{"formula": "trimethylsilylated α-cristobalite SiO2(101) with 2.4 OSiMe3 and 2.4 OH per nm²", "case": "etch step (*O)Si(CH3)3 + HF(g) + MeOH(g) → (*O)SiF(CH3)2 + CH3OH(g) + CH4(g) (HF replacing CH3, with MeOH as the proton's relay), cell area 1.63 nm²", "xc": "RPBE//r2SCAN+rVV10", "remark": "not checked against measurements; a better way to the gas may need less", "desorption energy (E_des) of both product molecules [eV]": -0.24}